{"formula": "amorphous SiO2 on amorphous InGaZnO4 (model 2)", "case": "O atom (bonded to 1 H at 0.99 Å, 1 Zn at 1.98 Å and 1 In at 2.01 Å; bonded to the added H; 0.9 Å into the amorphous InGaZnO4 from the interface) at a Ga vacancy with added H (charge 0; 1.3 Å into the amorphous InGaZnO4 from the interface) in a stack", "xc": "r²SCAN ΔSCF on HSE06 geometries", "remark": "atoms' shifts narrowly missed their lab check; one small model of the interface; includes a wider rearrangement of the stack; atoms move off their sites", "XPS binding-energy shift of O 1s from the same atom's defect-free value [eV]": 0.62}
{"formula": "adsorbed atomic C on Si-terminated NbSi2(10-12) precovered with 11.7 × 10¹⁴ O atoms/cm²", "case": "1.53 nm² cell", "xc": "optB88-vdW//rev-vdW-DF2", "remark": "the same calculation in rev-vdW-DF2 missed its lab check on clean surfaces; the surface itself rearranges; the layer has a lower arrangement that the search missed; may include a further rebuilding of the surface", "formation energy w.r.t. CH4(g) + H2(g) [eV]": 2.08, "ΔE_ads relative to the clean surface (positive = weaker adsorption) [eV]": 0.35}
{"formula": "pristine (001) facet of m-HfO2", "case": "surface O atom (bonded to 2 Hf, and to Al of the adsorbate; 0.1 Å above the adsorbate-free surface's top heavy atom) beside intact adsorbed AlMe2Cl, coverage 0.95 per nm²", "xc": "PBEsol ΔSCF on r²SCAN+rVV10 geometries", "remark": "its lab check passed, but had no case like this; the surface is metastable, as it has a lower form; a bond of the surface opens", "BE(O 1s) relative to E_vac of the surface prior to adsorption (single-line experimental calibration) [eV]": 536.22, "O 1s core-level shift with respect to the substrate line [eV]": 0.03}
{"formula": "a-Al2O3 with OH coverage of 7.2 nm⁻²", "case": "C atom (in C12H31MoN4; bonded to 3 H and N; C-N 1.47 Å) of reacted Mo(NtBu)2(NMe2)2 (turned into C12H31MoN4 (with H from the slab, on O)), coverage 0.45 per nm²", "xc": "PBEsol ΔSCF on r²SCAN+rVV10 geometries", "remark": "not checked against measurements; one small patch, and a learned potential made the glass; the surface is metastable, as it has a lower form; other products may be lower", "C 1s core-level BE shift referenced to C bonded to 3 H and N in the isolated Mo(NtBu)2(NMe2)2 precursor [eV]": 0.69}
{"formula": "gas-phase formation of NbCl3F2 and HF from NbCl2F3 and HCl by protonolysis", "xc": "transition-state theory with Eckart tunneling on PW6B95-D3(BJ)//ωB97X-D3(BJ)", "remark": "the same calculation in ωB97M-V missed its lab check on rates", "log10 of the high-pressure-limit rate constant (cm³ molecule⁻¹ s⁻¹) at 100 °C": -17.6, "log10 of the high-pressure-limit rate constant (cm³ molecule⁻¹ s⁻¹) at 200 °C": -16.8, "log10 of the high-pressure-limit rate constant (cm³ molecule⁻¹ s⁻¹) at 300 °C": -16.2, "log10 of the high-pressure-limit rate constant (cm³ molecule⁻¹ s⁻¹) at 400 °C": -15.7}
{"formula": "amorphous In-Zn oxide (In:Zn = 1:3)", "case": "Zn atom (neighbours O at 1.92, 1.95 and 2.03 Å; H at 1.75 Å; nearest metal Zn at 2.96 Å; 1.75 Å from the defect) at an O vacancy holding one H (charge +1; as H on metal; the missing O was bonded to 4 Zn; nearest metals Zn at 1.9 Å, Zn at 2.0 Å, Zn at 2.1 Å, Zn at 2.7 Å and Zn at 3.4 Å)", "xc": "HSE06 ΔSCF on r²SCAN geometries", "remark": "not checked against measurements; a learned potential made the glass; without the cell's charged background, about 0.2 eV higher per unit of positive charge", "E_B(Zn 2p) − ⟨E_B(Zn 2p, defect-free film)⟩ [eV]": 0.53}
{"formula": "hexagonal wurtzite CdSe (P6₃mc) containing 2.4×10²⁰ Br per cm³ on Se sites, 1.39% of them", "case": "periodic array of neutral dopants, at the undoped r2SCAN+rVV10 lattice, no spin-orbit coupling", "xc": "LAK on r²SCAN geometries", "remark": "not checked against measurements", "rigid-band E_F − E_CBM of the pure host at equal electron concentration [eV]": 0.740, "DOS at the Fermi level in the rigid-band approximation (undoped host, same electron density) [per eV per cm³]": 6.9e+20}
{"formula": "α-quartz SiO2", "sg": "P3_221, No. 154", "case": "(Li_i–C_Si) defect complex, in its lowest form at each charge", "xc": "HSE", "remark": "not checked against measurements", "hydrostatic strain-induced shift in formation energy for charge state q = -1 at ΔV/V = -1.5%, with E_F at the valence band maximum [meV]": 66, "hydrostatic strain-induced shift in formation energy for charge state q = -1 at ΔV/V = +1.5%, with E_F at the valence band maximum [meV]": -56, "ΔE_form (-2% biaxial strain, (001) plane, q = -1, E_F at VBM) [meV]": 329, "ΔE_form (+2% biaxial strain, (001) plane, q = -1, E_F at VBM) [meV]": -283, "change in defect formation energy at -1% strain under uniaxial stress along [100] for charge state -1, most favorable orientation, Fermi level at the VBM [meV]": 44, "change in defect formation energy at +1% strain under uniaxial stress along [100] for charge state -1, most favorable orientation, Fermi level at the VBM [meV]": -108}
{"formula": "[Fe(C10H12N2O8)(OH)]²⁻ dissolved in water", "case": "distorted pentagonal bipyramidal, sextet, ligand bound by 2 amine N and 4 carboxyl O; ligand, in any protonation state: ethylenediaminetetraacetate", "xc": "B3LYP-D4/C-PCM with no outer waters", "length of the O–H bond to the most positive H atom [angstrom]": 0.968, "E_ZPE [kJ/mol]": 659.7, "number of atoms directly bonded to the iron atom": 7}
{"formula": "(001)-oriented polar orthorhombic Hf0.5Zr0.5O2 (space group Pca2_1) between short-circuited (110)-oriented tungsten electrodes", "case": "8 cation planes thick, ordered alloy, bcc W strained to fit the film, abrupt single-domain model, polarization counted from cubic fluorite, with Hf in place of all the outermost cations at its top interface", "xc": "LDA on r²SCAN+rVV10 geometries", "remark": "not checked against measurements", "difference in average electron barrier height of the two interfaces (polarization up minus down) [eV]": -0.01, "excess energy of the P↑ state over the P↓ state [J m⁻²]": 0.02}
{"formula": "Al8SbAs7", "sg": "F-43m, No. 216", "case": "Li_i, an ordered alloy, in the growth that favours it most, with chemical potentials relative to the elements of -0.84 eV for Li", "xc": "r²SCAN with HSE06 band edges + a hydrogenic model with r²SCAN's band mass", "remark": "a lower state may be missing; not checked against measurements", "formation energy in the 0 charge state with the Fermi level at the valence band maximum [eV]": 1.06}
{"formula": "slab of AlN(10-10) with one NH2 adsorbed at each top-layer Al site and one H at each top-layer N site", "case": "etch step *Al + *NH2 + HCl(g) → *Al-Cl + NH3(g) (HCl turning NH2 into NH3; once the site has reacted with 1 HCl), 0.93 nm² cell", "xc": "r²SCAN+rVV10", "remark": "includes the relief of any strain from the step before", "length of the newly formed Al–Cl bond in the product [angstrom]": 2.31}
{"formula": "In2O3 (Ia-3) with Mn on 3.12% of the In sites (9.5×10²⁰ cm⁻³)", "case": "periodic array of neutral dopants, site beside 6 O, at the undoped r2SCAN lattice, site symmetry 2, no spin-orbit coupling", "xc": "r²SCAN", "remark": "not checked against measurements; another form is close in energy, and other methods may prefer it", "centroid of the majority-spin Mn d resonance in the conduction band, measured from the valence band maximum [eV]": 2.59, "majority-spin conduction-band Mn d level, bottom relative to E_VBM [eV]": 2.57, "top of the Mn d level for majority spin inside the conduction band, VBM-referenced [eV]": 2.62, "filling of the majority-spin manganese d level in the conduction band [%]": 0.0, "share on Mn of the majority-spin Mn d level in the conduction band [%]": 58}
{"formula": "adsorbed ZrCl4 on Si(111):OH with every surface Si site bearing one OH", "case": "coverage 0.87 per nm², intact", "xc": "ωB97M-V//r²SCAN+rVV10", "remark": "not checked against measurements; an idealized termination; at best metastable, as a reacted form is lower in r2SCAN+rVV10", "adsorbate binding energy E_b (more negative = stronger binding) [eV]": -1.22}
{"formula": "the reaction CH3CH2I* → C2H5* + I* on Rh(111) precovered with 5.0 I per nm²", "case": "1.01 nm² cell", "xc": "rev-vdW-DF2", "remark": "this method missed its lab check on clean surfaces' barriers", "activation energy (E_a) relative to the adsorbed reactant state [eV]": 0.71, "E_a,rev (from separately adsorbed products) [eV]": 1.05, "change in transition-state energy from the clean surface, with both energies relative to the gas [eV]": 1.09}
{"formula": "dissociation of adsorbed MoO2I2 into adsorbed MoO2I and I on NH-precovered Mo(321) (12.6 NH per nm²)", "case": "1.11 nm² cell", "xc": "optB88-vdW//rev-vdW-DF2", "remark": "the same calculation in rev-vdW-DF2 missed its lab check on clean surfaces' barriers", "apparent activation barrier, referenced to the gas-phase reactant [eV]": -3.72, "change in transition-state energy from the clean surface, with both energies relative to the gas [eV]": 2.97}
{"formula": "alpha-quartz GeO2", "case": "Ti_Ge, charge +1, spin 1/2, about C1 symmetry, nucleus: Ge with 4 O at 1.73 to 1.75 Å, 3.64 Å from the atom with the most spin", "xc": "DD-PBE0 on HSE06 geometries", "remark": "a lower, rearranged state exists", "⁷³Ge quadrupolar coupling constant [MHz]": -17.9, "net spin within the atom's Voronoi cell [electrons]": -0.001}
{"formula": "F on O's site in amorphous InGaZnO4", "case": "at an O site originally bonded to Ga at 1.89 Å, Zn at 2.07 Å, In at 2.13 Å, Zn at 2.15 Å", "xc": "DD-PBE0", "remark": "a learned potential made the glass; not checked against measurements; one site in one model", "Fermi level, counted upwards from the conduction band minimum, at which the ion takes two electrons and parts into a neutral O vacancy and a distant ion (charge +1) [eV]": 0.27}
{"formula": "ZrHfO4", "sg": "Pc, No. 7", "case": "(Y_Hf–C_O) defect complex, polar orthorhombic phase, Hf and Zr in alternate (001) planes, charge 0, spin 1/2, on the O site with 2 Hf and 2 Zr at a mean 2.19 Å, about C1 symmetry, nucleus: O with 2 Zr at 2.10 to 2.17 Å, 1 Hf at 2.18 Å and 1 Y at 2.23 Å, 2.89 Å from the atom with the most spin", "xc": "r²SCAN on HSE06 geometries", "remark": "this charge is never the stable one", "eQV_zz/h at the ¹⁷O nucleus [MHz]": -1.45, "net spin within the atom's Voronoi cell [electrons]": 0.015}
{"formula": "second TS of H3PO4-promoted hydrolytic Si–N bond scission in aqueous Si(NHSiH3)2F-NHSiH3 (a molecular model of silicon nitride)", "case": "3 further explicit waters, etchant at 1 mol/L, associative path; at this point: H transfer", "xc": "ωB97M-V/SMD//B3LYP-D4", "Wiberg bond index of the Si–N bond to the leaving group": 0.63, "intrinsic atomic orbital partial charge on the central silicon atom [e]": 1.77, "intrinsic atomic orbital (IAO) charge of the departing nitrogen [e]": -1.09}
{"formula": "ZnSe", "case": "N_Se, charge -1, no free-carrier scattering", "xc": "HSE06 (partly with r²SCAN force constants) + T-matrix and Boltzmann transport", "remark": "the same calculation in r2SCAN missed its lab check on dopants that give free carriers; the defect's scattering is probably a little low", "κ_lat(300 K) at a defect concentration of 1×10¹⁷ cm⁻³ [W m-1 K-1]": 17.5, "κ_lat(300 K) at a defect concentration of 1×10¹⁸ cm⁻³ [W m-1 K-1]": 17.5, "lattice thermal conductivity κ_l (300 K, 1e19 defects/cm³) [W m-1 K-1]": 17.0, "κ_L at 300 K with 1 × 10²⁰ defects/cm³ [W m-1 K-1]": 14.0, "κ_L at 300 K with 1 × 10²¹ defects/cm³ [W m-1 K-1]": 7.81}
{"formula": "(111) surface of platinum with 25% of its fcc hollows occupied by oxygen in a 2×2 superstructure", "case": "surface O atom (bonded to H and 2 Pt; 0.5 Å above the adsorbate-free surface's top heavy atom) beside the adsorbed product of the step RuCp2 → C10H9Ru* + H* (RuCp2 dissociates at a C-H bond of a ring), coverage 0.94 per nm²", "xc": "RPBE ΔSCF on r²SCAN+rVV10 geometries", "remark": "its lab check passed, but had no case like this; the program warned about the relaxation's electronic state; the product may have lower forms", "binding energy of the O 1s photoemission line (zero at the Fermi level, calibrated using one measured line) [eV]": 530.18}
{"formula": "gas-phase abstraction Ru(MeCp)2 + OH → Ru(cyclo[C(CH2)CHCHCHCH])(MeCp) + H2O", "xc": "ωB97M-V//ωB97X-D3(BJ)", "remark": "this method missed its lab check on transition metals' reaction enthalpies", "molar reaction enthalpy Δ_rH at T = 298 K [kJ/mol]": -99.5, "reaction Gibbs energy Δ_rG at 100 °C and 1 bar [kJ/mol]": -104.5, "reaction Gibbs energy Δ_rG at 200 °C and 1 bar [kJ/mol]": -106.0, "reaction Gibbs energy Δ_rG at 300 °C and 1 bar [kJ/mol]": -107.5, "reaction Gibbs energy Δ_rG at 400 °C and 1 bar [kJ/mol]": -109.1}
{"formula": "beta-SiC", "case": "(C_Si–C_Si) defect complex, 3C polytype, charge +1, Cs symmetry, local vibrational mode: the 2nd highest of 5", "xc": "r²SCAN", "remark": "may lie within the host's longitudinal optical band", "squared mass-weighted eigenvector weight on the defect's C having the shorter C-C nearest-neighbor distance": 0.50, "fraction of the mode's kinetic energy on one C atom 1.54 Å from the defect C (largest among 3 such atoms)": 0.12, "weight in the mode's kinetic energy distribution (KED) of a single C at 1.54 Å from the defect C, 2nd highest of 3 such atoms": 0.12, "proportion of the mode's vibrational kinetic energy localized on one C neighbor 1.54 Å from the C of the defect (3rd highest of 3 such neighbors)": 0.08, "θ from ⟨110⟩ of the vibrational motion, defect C with the shorter distance to its nearest C [deg]": 2}
{"formula": "Pd diffusion along the (10-11)[1-210] symmetric tilt grain boundary in hcp Ru", "xc": "r²SCAN", "remark": "this method missed its lab check", "energy change on segregation from the lowest-energy site in bulk Ru (negative if energetically favourable) [eV]": -0.14}
{"formula": "Si dangling bond (backed by two Si and one O) with added NH2 near the interface of La-doped HfO2/SiO2 on Si(001)", "case": "0.4 Å into the Si from interface 4, the lower (001) face of Si against SiO2", "xc": "HSE", "remark": "one site in one model; its depth differs with its charge", "M_tot (spin) for charge state 0 [Bohr magnetons]": 0.00}
{"formula": "bare Co(0001)", "case": "ordered monolayer of the carboxylic acid C19H38O2 (R-COOH → RCOO* + ½ H2, R = octadecyl), 4.76 molecules per nm², 1 per cell", "xc": "optB88-vdW on rev-vdW-DF2 geometries", "remark": "this kind of calculation missed its lab check; such changes were mostly too negative; noisy by about 0.05 eV", "ΔWF upon coating [eV]": -1.62}
{"formula": "amorphous In-Ga-O with In:Ga = 1:1", "case": "O atom (neighbours In at 2.05 Å (which has 4 O), In at 2.28 Å (6 O), In at 2.29 Å (6 O), In at 2.56 Å (7 O); 3.61 Å from the defect) at an O vacancy holding two H (charge 0; as two H on metals; the missing O was bonded to 3 In and 1 Ga; nearest metals In at 1.9 Å, In at 2.1 Å, Ga at 2.4 Å, In at 2.5 Å and In at 3.9 Å)", "xc": "r²SCAN", "remark": "such values missed their lab check; a learned potential made the glass", "C_Q (e²qQ/h) of ¹⁷O [MHz]": -3.67, "asymmetry parameter η of the electric field gradient tensor": 0.72}
{"formula": "CF2C(OH)CHC(CF3)OH adsorbed on Al/Cu-terminated η2-CuAl(001) (axes b < c < a)", "xc": "detailed balance with unit sticking on rev-vdW-DF2", "remark": "this method missed its lab check on binding energies", "log10 k_des (s⁻¹) at 200 °C": -5.1, "log10 k_des (s⁻¹) at 300 °C": -0.7, "log10 k_des (s⁻¹) at 400 °C": 2.3}
{"formula": "Mg/Ta co-doped orthorhombic Pbcn HfO2 with 6.25% Mg and 12.5% Ta on the cation sites", "case": "stress-free, one quasi-random Hf26Ta4Mg2O64 cell", "xc": "r²SCAN+rVV10", "remark": "not checked against measurements", "relative energy (polar Pca2_1 phase = 0) [meV per formula unit]": 41.2}
{"formula": "non-crystalline In–Ga–Zn oxide with [In]:[Ga]:[Zn] = 2:1:3", "case": "O atom (bonded to 2 In and 2 Zn at 2.00 to 2.19 Å), defect-free, quenched sample 7", "xc": "LAK on r²SCAN geometries", "remark": "such values missed their lab check; a learned potential made the glass", "C_Q (e²qQ/h) of ¹⁷O [MHz]": -2.87}
{"formula": "amorphous In-Zn oxide (In:Zn = 1:1)", "case": "In atom (neighbours O at 2.04, 2.11, 2.12, 2.14 and 2.28 Å; nearest metal Zn at 3.04 Å; 2.24 Å from the defect) at an O vacancy with one H 2.7 Å away (charge 0; as H on metal; the missing O was bonded to 2 In and 1 Zn; the metals nearest to the vacant site are In at 1.7 Å, Zn at 2.1 Å, In at 2.2 Å, In at 3.1 Å and Zn at 3.7 Å)", "xc": "LAK on r²SCAN geometries", "remark": "a learned potential made the glass; this form is never the stable one in HSE06", "integrated s spin density within the atom's PAW sphere [electrons]": -0.001, "spin-up minus spin-down p occupancy of the atom's PAW sphere [electrons]": 0.000, "d-orbital spin population in the atom's PAW sphere [electrons]": 0.005}